DFT results

formula & space group & functional & remark & electronic density of states near the Fermi level (within about 0.4 eV) [states/eV per atom] & spin polarization near the Fermi level [%] \\
\hline
Ni$_6$GeAl & No. 123 & PBE & doubtful & 0.742 & -22.50 \\